Computed values

Q: What does HSE06 on r2SCAN geometries give for a Zn atom (bonded to 5 O; 3.85 Å from the defect) at an O vacancy (charge 0; the missing O was bonded to 2 In, 1 Ga and 1 Zn; nearest metals In at 1.7 Å, Ga at 1.8 Å, In at 2.7 Å, Zn at 2.7 Å and Ga at 3.6 Å) in amorphous indium gallium zinc oxide with an atomic ratio of In:Ga:Zn = 3:1:2 (remark: such values missed their lab check; a learned potential made the glass; the sign means little, as η is near 1)?
A: The C_Q(⁶⁷Zn) is -16.4 MHz.

Q: What does RPBE//rev-vdW-DF2 give for a Ti(CH3)Cl3 adsorbate on Al-terminated Al3Ti(110) bearing 10.7 C atoms nm⁻² (A = 1.4 nm²) (remark: the same calculation in rev-vdW-DF2 missed its lab check on clean surfaces; the surface itself rearranges; the layer rearranges into a lower form than its reference; an adsorbed state may be short-lived; it may split as it lands; may include a further rebuilding of the surface)?
A: The ΔE_ads (negative for stable adsorption) is -2.49 eV and the coverage-induced change in adsorption energy from the clean surface (positive if weaker) is -1.58 eV.

Q: What does r2SCAN ΔSCF give for the (Mg_Ga + Li_i) complex in zinc blende AsGa (No. 216) (charge 0, atom: Li with 4 As at 2.48 to 2.51 Å, 1 Mg at 2.89 Å and 5 Ga at 2.89 to 2.92 Å, part of the defect) (remark: such values missed their lab check, which had only other elements; one k-point can split like atoms by about 0.3 eV)?
A: The Li 1s core-level shift with respect to Li_Ga in the -2 charge state is 2.70 eV, the Li 1s initial-state CLS vs. Li_Ga (q = -2) is 2.60 eV and the final-state contribution to the Li 1s core-level shift relative to Li on the Ga site in charge state -2 is 0.10 eV.

Q: What does LAK on r2SCAN geometries give for a Ga atom (with a share of the trapped electrons; neighbours O at 1.87, 1.91 and 1.91 Å; nearest metal Ga at 2.49 Å; 1.65 Å from the defect) at an O vacancy holding one H (charge -1; as H on metal; the missing O was bonded to 3 Ga; nearest metals Ga at 1.4 Å, Ga at 1.7 Å, Ga at 2.1 Å, Ga at 3.1 Å and Ga at 3.5 Å) in amorphous Ga2O3 (remark: such values missed their lab check; a learned potential made the glass; metals trap two of the electrons)?
A: The C_Q (e²qQ/h) of ⁷¹Ga is -11.8 MHz and the EFG asymmetry parameter η is 0.31.

Q: What does DFT-HSE06 give for Ge on Ga's site next to Mn on Ga's site in wurtzite GaN (P63mc) (net spin 3 μB at charge +2 and 4 μB at charge +1) (remark: the pair isn't bound at some charges; such energies were too low in their lab check)?
A: The vertical photoluminescence energy for electron capture at charge +2 is 2.05 eV and the vertical photoionisation energy for hole release from charge state +2 is 1.16 eV.

Q: What does PBEsol ΔSCF on r2SCAN+rVV10 geometries give for a C atom (in C4H11NSi; bonded to 2 H, N and C, and to Mo of the surface) of reacted SiH3(NEt2) (split into C4H11NSi (on Mo) and 2 × H (on Mo)) on clean (110) surface of molybdenum (at a coverage of 0.89/nm²) (remark: not checked against measurements; other products may be lower)?
A: The core-level C 1s binding-energy shift (relative to C bonded to 2 H, N and C in gaseous SiH3(NEt2), after adding the adsorbate-free surface's work function) is -0.64 eV.

Q: What does HSE06 ΔSCF on HSE06+D3(BJ) geometries give for an added Cl atom (bonded to 2 Hf at 2.47 to 2.64 Å with an angle of 92°; 0.9 Å into the amorphous HfO2 from the interface) at an O dangling bond (backed by two Hf) with Cl in place of the O (charge 0; 0.9 Å into the amorphous HfO2 from the interface) in a stack of a-HfO2-coated WSe2 monolayer (remark: atoms' shifts narrowly missed their lab check; one small model of the interface)?
A: The Cl 2p3/2 binding energy referenced to the valence band maximum of monolayer WSe2, single-line calibrated is 198.04 eV.

Q: What does ωB97M-V/SMD//B3LYP-D4 give for the NH3-promoted aqueous-phase hydrolysis of the Ge-Si linkage in the GeH(SiH3)(OH)-SiH3 cluster representing SiGe (3 extra explicit H2O, [etchant] = 1 M, associative pathway) (remark: this method missed its lab check)?
A: The E_elec(RC) rel. to isolated reactants is -34.6 kJ/mol, the TS1 electronic energy relative to infinitely separated reactants (Ge-O bond forming, H transferring) is -4.1 kJ/mol, the electronic energy of intermediate 1 (adduct) referenced to the infinitely separated reactants is -7.7 kJ/mol, the E_el(TS2, Ge–Si cleavage) − E_el(separated reactants) is 58.0 kJ/mol, the ΔE_elec of INT2 (bond broken, new group on the center) vs. separated reactants is 50.9 kJ/mol and the TS3 electronic energy (H transfer, vs. free reactants) is 72.0 kJ/mol.

Q: What does TASK give for Si_Hf point defect close to the interface of amorphous HfO2 on amorphous InGaZnO4 (2.6 Å into the a-HfO2 from interface 1) (remark: one site in one model; a metastable level in HSE06; the same calculation in HSE06 missed its lab check)?
A: The (+1/0) charge transition level above the a-InGaZnO4 VBM is 0.81 eV.

Task: estimate the DFT-r2SCAN result for O vacancy in the vicinity of the a-SiO2/a-La2O3 interface (2.4 Å into the a-La2O3 from interface 1) (remark: one site in one model; a lower structure may be missing; the same calculation in HSE06 missed its lab check).
Answer: (+2/+1) charge transition level above the a-La2O3 VBM 2.47 eV

Q: What does r2SCAN+rVV10 give for the etch step (*Ge)SiH2(OH) → *GeH + SiH(OH)(g) (SiH(OH) leaving) on Ge(111), with one H on each top Ge atom (1.25 nm² cell) (remark: its k-points omit Γ, so the gap may be too wide)?
A: The pre-reaction highest occupied energy level of the slab with respect to vacuum is -4.84 eV, the LUMO level of the slab before the etch step (E_vac = 0) is -3.35 eV, the E_HOMO − E_vac of the slab (after the step, any gaseous product desorbed) is -4.69 eV and the E_LUMO of the reacted slab (E_vac = 0, any gas product removed) is -3.21 eV.

Task: estimate the CCSD(T)//ωB97X-D3(BJ) result for the gas-phase dissociation TaCl3(OEt) → TaCl2(OEt) + Cl (remark: not checked against measurements).
Answer: bond dissociation energy (BDE) at 0 K 4.13 eV

Task: estimate the r2SCAN-D4//ωB97X-D3(BJ) result for the gas-phase protolysis Pt(CH3)3Cp + CH3C(O)OH → Pt(CH3C(O)O)(CH3)2Cp + CH4 (remark: the same calculation in ωB97M-V missed its lab check on activation energies).
Answer: enthalpy of activation at 298 K (singlet pathway, from separated reactants) 89.7 kJ/mol

Task: estimate the DFT-r2SCAN result for the point defect Ir_Ga in zinc blende GaP (total magnetic moment 1 μB for q = +1 and 0 μB for q = 0) (remark: the spin is unsure; such values missed their lab check).
Answer: structural relaxation energy of the q = +1 state from the atomic positions of the q = 0 state 0.22 eV, Huang–Rhys factor in charge state +1, starting from the geometry of charge state 0 20, 1D effective phonon energy ħΩ, charge +1, +1/0 CCD 10 meV, structural relaxation energy of the q = 0 state from the atomic positions of the q = +1 state 0.22 eV, Huang–Rhys factor in charge state 0, starting from the geometry of charge state +1 15 and 1D effective phonon energy ħΩ, charge 0, +1/0 CCD 13 meV

Task: estimate the optB88-vdW//rev-vdW-DF2 result for chd adsorbed on Ru(0001) precovered with 1.3 hfac per nm² (1.59 nm² cell, chd: 1,3-cyclohexadiene, hfac: hexafluoroacetylacetonate) (remark: the same calculation in rev-vdW-DF2 missed its lab check on clean surfaces).
Answer: ΔE_ads (negative for stable adsorption) -2.62 eV

Q: What does DFT-PBEsol give for TeZn (No. 216) ([111] tensile deformation with full transverse and shear relaxation)?
A: The true stress at 15% tensile strain is 8.24 GPa, the true stress at 16.2% tensile strain is 8.07 GPa and the true stress at 17.5% tensile strain is 7.67 GPa.